Calculated properties

According to r²SCAN, C3Ga3Mn4Nb2 [C2/m] has a density of 7.46 g/cm³, a cohesive energy of 5.04 eV/atom and a states at Fermi level of 0.345 per eV per atom.
In the lab, CoFe2O4 (Fd-3m) shows a density of 5.29 g/cm³ (inverse spinel, 298 K, X-ray density). At the r2SCAN+U level, cubic spinel CoFe2O4 shows a density of 5.16 g/cm³ and an energy above competing phases of 11 meV/atom.
When Be3P2 (cubic, anti-Mn2O3 type, Ia-3) is measured, the density is 2.25 g/cm³ (298 K). According to r2SCAN+rVV10, Be3P2 [Pn-3m] has a density of 2.27 g/cm³ and a cohesive energy of 3.89 eV/atom.
According to r²SCAN, GeIn [P2_1/m] has a density of 6.18 g/cm³, a cohesive energy of 3.12 eV/atom and a states at Fermi level of 0.25 per eV per atom.
At the r2SCAN+U level, CaAg2VO4 [P42/mcm] shows a density of 4.79 g/cm³, an energy above competing phases of 313 meV/atom and a states at Fermi level of 0.17 per eV per atom.
According to r2SCAN+rVV10, As3MoNi3 [Pnma] has a density of 8.51 g/cm³, an energy above competing phases of 104 meV/atom, a cohesive energy of 4.49 eV/atom and a states at Fermi level of 0.57 per eV per atom.
According to r²SCAN, MnFeSi5 [Pm] has a density of 4.54 g/cm³, an energy above competing phases of 71 meV/atom, a cohesive energy of 4.61 eV/atom and a states at Fermi level of 0.30 per eV per atom.
According to r²SCAN, Cu3NbO4 [I-42m] has a density of 5.83 g/cm³, an energy above competing phases of 209 meV/atom and a states at Fermi level of 0.04 per eV per atom.
According to r2SCAN+rVV10, Pd3Hg5Te [I-4m2] has a density of 12.12 g/cm³, a cohesive energy of 2.36 eV/atom and a states at Fermi level of 0.266 per eV per atom.
At the r²SCAN level, Ag2Mg2O5Si [Ama2] shows a density of 4.85 g/cm³, an energy above competing phases of 27 meV/atom and a cohesive energy of 4.98 eV/atom.
At the r2SCAN+U+rVV10 level, CoF6Sb [P-1] shows a density of 4.69 g/cm³ and an energy above competing phases of 35 meV/atom.
At the r2SCAN+rVV10 level, Ga2PtS6Si [P-4] shows a density of 4.33 g/cm³, an energy above competing phases of 57 meV/atom and a cohesive energy of 4.23 eV/atom.